Q: What does r2SCAN give for an O atom (bonded to 1 In and 3 Zn; 2.88 Å from the defect) at an O vacancy holding one H (charge +1; as H on metal; the missing O was bonded to 1 Ga and 3 Zn; nearest metals Ga at 1.8 Å, Zn at 1.9 Å, Zn at 2.9 Å, Zn at 3.1 Å and Ga at 3.3 Å) in a-InGaZnO₄ obtained at a quenching rate of 3 K ps⁻¹ (remark: such values missed their lab check; a learned potential made the glass; includes a lasting rearrangement of the glass)?
A: The ¹⁷O quadrupolar coupling constant C_Q is -0.87 MHz and the η_Q is 0.85.